| compound | case | theory | remark | Bader charge of the Ti atom [e] | total Bader charge of the ligands [e] | outward displacement of the Ti atom [Å] | length of the Ti atom's shortest bond to the surface [Å] | number of the Ti atom's remaining bonds to the surface |
|---|---|---|---|---|---|---|---|---|
| bare rutile TiO2(110) | top Ti atom (originally bonded to 5 O) carrying 2 acac (the surface has 2 H on its O atoms), 1.15 nm² cell | r2SCAN+rVV10 | a state may be metastable; crowded by its periodic images; sensitive to the slab's thickness | 2.32 | -1.17 | 1.56 | 1.80 | 3 |